DFT results

r²SCAN+rVV10 run on SnF₄(001) slab, top Sn atom (originally bonded to 6 F) carrying 3 I (the surface has 3 F fewer), periodic surface cell, 1.65 nm² in area (remark: a state may be metastable) finished: Bader charge of the Sn atom = 1.71 e, total Bader charge of the ligands = -0.52 e, outward displacement of the Sn atom = 1.80 Å, length of the Sn atom's shortest bond to the surface = 2.07 Å, number of the Sn atom's remaining bonds to the surface = 2